When tetragonal ordered Mg$_{0.5}$Hg$_{0.5}$Se (space group I$\bar{4}$2d, No. 122) (bands: hse06, direction: fastest, kelvin: 300, field: 100, length: 50) is calculated with ensemble Monte Carlo (on r2SCAN's valleys corrected by HSE06), the peak drift velocity v$_{p}$ of electrons is 1.58 10⁷ cm/s, the E-field to attain 90% of max. electron velocity is 32 kV/cm, the electric field at peak electron drift velocity is 41 kV/cm, the percentage fall in electron velocity from its maximum on doubling the field is 34 %, the v$_{drift}$ (electrons, F = 100 kV/cm) is 0.90 10⁷ cm/s and the ensemble-averaged electron energy at a field strength of 100 kV/cm is 1.019 eV.
We ran ensemble Monte Carlo (on r2SCAN's valleys corrected by HSE06) on tetragonal Ga$_{4}$GeSb$_{2}$Te (space group I$\bar{4}$2m, No. 121) (bands: hse06, direction: fastest, kelvin: 300, field: 100, length: 50) and found that its peak drift velocity v$_{p}$ of electrons is 1.06 10⁷ cm/s, its E-field to attain 90% of max. electron velocity is 3.6 kV/cm, its percentage fall in electron velocity from its maximum on doubling the field is 18 %, its v$_{drift}$ (electrons, F = 100 kV/cm) is 0.47 10⁷ cm/s, its ensemble-averaged electron energy at a field strength of 100 kV/cm is 0.814 eV and its average electron velocity over the first 50 nm at 100 kV/cm is 3.84 10⁷ cm/s.